Computed values

| Crystal | Case | Functional | Remark | Result |
|---|---|---|---|---|
| interstitial O2 molecule in amorphous In-Ga-Zn oxide (In:Ga:Zn = 2:1:1) | adjacent to a void, where the 0 charge state is a spin-triplet O2 molecule with one O coordinated to In at 2.56 Å and the other to no cation | DD-PBE0 | a learned potential made the glass; not checked against measurements, and a related check on crystals missed; one site in one model | (0/2−) transition level below the conduction band 1.01 eV; (0/1−) acceptor level below the conduction band 1.16 eV; (1−/2−) double acceptor level below the conduction band 0.85 eV |
| self-trapped holes (a peroxide at charge +2) in amorphous In-Ga-Zn oxide (In:Ga:Zn = 5:1:3) | on atoms within a few Å of an O site at the top of the valence band, originally bonded to Zn at 1.89 Å, In at 2.07 Å, In at 2.24 Å, In at 2.24 Å | r²SCAN | a learned potential made the glass; not checked against measurements, and a related check on crystals missed; a single hole may be bound too weakly; one site in one model; the holes would rather be in the valence band | (2+/1+) double donor level below the conduction band 1.22 eV; (2+/1+) double donor level above the valence band -0.36 eV |